Calculated properties

With r2SCAN, we obtain for an Ag dopant on a Si site (AgSi) in β-trisilicon tetranitride (ground-state configuration in each charge state) (remark: not checked against measurements) a defect relaxation volume in charge state -1 at EF = E_VBM of 13.1 Å^3 and a relaxation volume (charge state -1, electron reservoir at the CBM) of 10.8 Å^3.

Calculations on the Ga interstitial (Ga_i) in diamond-cubic germanium (space group Fd-3m) (in the lowest-lying minimum on its diffusion path) with r2SCAN (remark: this method missed its lab check) yield a defect relaxation volume in charge state +1 at EF = E_VBM of 22.5 Å^3 and a relaxation volume (charge state +1, electron reservoir at the CBM) of 29.9 Å^3.

With r2SCAN, we obtain for a Cr dopant on a Si site (CrSi) in α-quartz silicon(IV) oxide (ground-state configuration in each charge state) (remark: not checked against measurements) a defect relaxation volume in charge state +1 at EF = E_VBM of -0.4 Å^3 and a relaxation volume (charge state +1, electron reservoir at the CBM) of 14.5 Å^3.

Calculations on Si on Zr's site next to interstitial H in monoclinic ZrO2 (space group P21/c) (in its lowest form at each charge) with HSE06 (remark: not checked against measurements) yield a defect relaxation volume in charge state -1 at EF = E_VBM of 8.0 Å^3, a relaxation volume (charge state -1, electron reservoir at the CBM) of 8.6 Å^3, a linear strain dependence of the formation energy under in-plane biaxial tension on (001), defect charge -1, Fermi level pinned at the valence band edge of -114 meV/% and a dE_f/dε (uniaxial stress ∥ [100], tensile ε > 0, q = -1, EF = E_VBM) of -96 meV/%.

Calculations on Ta on a lattice site (TaNi) in fcc nickel with RPBE (remark: this method missed its lab check) yield a defect relaxation volume of 6.4 Å^3, a dE_f/dε for biaxial strain in the (111) plane, tension positive of -102 meV/% and a strain derivative of the defect formation energy under uniaxial tension along [100] of -21 meV/%.

Calculations on a F–F defect pair (FO–FO) in ordered Hf0.5Zr0.5O2 (space group Pc) (chemically ordered alloy, most stable configuration at every charge state) with r2SCAN (remark: the pair may not be bound; not checked against measurements) yield a defect relaxation volume in charge state +2 at EF = E_VBM of 1.4 Å^3, a relaxation volume (charge state +2, electron reservoir at the CBM) of 5.6 Å^3, a linear strain dependence of the formation energy under in-plane biaxial tension on (001), defect charge +2, Fermi level pinned at the valence band edge of -31 meV/% and a dE_f/dε (uniaxial stress ∥ [100], tensile ε > 0, q = +2, EF = E_VBM) of -51 meV/%.

Calculations on a vacancy–W defect pair (VCo–WCo) in fluorite-type cobalt disilicide (space group Fm-3m) (in the lowest-lying minimum on its diffusion path) with RPBE (remark: not checked against measurements) yield a defect relaxation volume of 5.8 Å^3.

With HSE06, we obtain for Pd on Al's site in wurtzite AlN (space group P63mc) (in its lowest form at each charge) (remark: not checked against measurements) a defect relaxation volume in charge state +1 at EF = E_VBM of 5.2 Å^3, a relaxation volume (charge state +1, electron reservoir at the CBM) of 12.2 Å^3, a linear strain dependence of the formation energy under in-plane biaxial tension on (001), defect charge +1, Fermi level pinned at the valence band edge of -99 meV/% and a dE_f/dε (uniaxial stress ∥ [100], tensile ε > 0, q = +1, EF = E_VBM) of -35 meV/%.

Calculations on a vacancy–B defect pair (VC–BC) in beta-carborundum (in the lowest-lying minimum on its diffusion path) with r2SCAN (remark: not checked against measurements) yield a defect relaxation volume in charge state +1 at EF = E_VBM of 4.4 Å^3 and a relaxation volume (charge state +1, electron reservoir at the CBM) of 3.9 Å^3.

With r2SCAN, we obtain for a N dopant on an O site (NO) in θ-aluminum(III) oxide (space group C2/m) (ground-state configuration in each charge state) (remark: not checked against measurements) a defect relaxation volume in charge state +1 at EF = E_VBM of 3.9 Å^3, a relaxation volume (charge state +1, electron reservoir at the CBM) of 11.1 Å^3, a linear strain dependence of the formation energy under in-plane biaxial tension on (001), defect charge +1, Fermi level pinned at the valence band edge of -227 meV/% and a dE_f/dε (uniaxial stress ∥ [100], tensile ε > 0, q = +1, EF = E_VBM) of -129 meV/%.

Calculations on a H–Li defect pair (H_i–Li_Mg) in MgO (magnesium monoxide) (space group Fm-3m) (ground-state configuration in each charge state) with r2SCAN (remark: not checked against measurements) yield a V_rel (q = 0) of 2.0 Å^3, a minimum dE_f/dε over defect orientations for biaxial tensile strain in the (001) plane, charge state 0 of -38 meV/%, a largest (most positive or least negative) strain derivative of the formation energy among defect orientations, (001) biaxial tension, q = 0 of -22 meV/%, a lowest slope of formation energy vs. tensile strain among defect orientations, uniaxial stress along [110], charge 0 of -53 meV/% and a dE_f/dε for uniaxial stress ∥ [110] (ε > 0 in tension, q = 0, max. over orientations) of 17 meV/%.

With DD-r2SCAN, we obtain for C on B's site next to a vacancy of B in BN (space group F-43m) (in its lowest form at each charge) (remark: not checked against measurements) a V_rel (q = 0) of -0.3 Å^3, a minimum dE_f/dε over defect orientations for biaxial tensile strain in the (001) plane, charge state 0 of -15 meV/%, a largest (most positive or least negative) strain derivative of the formation energy among defect orientations, (001) biaxial tension, q = 0 of 28 meV/%, a lowest slope of formation energy vs. tensile strain among defect orientations, uniaxial stress along [110], charge 0 of -50 meV/% and a dE_f/dε for uniaxial stress ∥ [110] (ε > 0 in tension, q = 0, max. over orientations) of 45 meV/%.